First-principles data

compound, case, method, remark, O 1s core-level shift (CLS) from the mean O binding energy in the pristine film [eV]
InGaZnO4 with an amorphous structure, "O atom (of a hydroxyl; neighbours Ga at 1.85 Å (which has 4 O), Ga at 2.01 Å (6 O); H at 1.006 Å; 1.01 Å from the defect) at interstitial H (charge -1; as a hydroxyl; nearest metals Ga at 2.2 Å, Ga at 2.5 Å, Ga at 2.7 Å, Zn at 2.8 Å and In at 3.0 Å)", LAK ΔSCF on r2SCAN geometries, "a learned potential made the glass; metals trap two of the electrons, and in HSE06 such forms are almost never as stable as charge +1; includes a lasting rearrangement of the glass; without the cell's charged background, about 0.2 eV higher per unit of positive charge", 0.31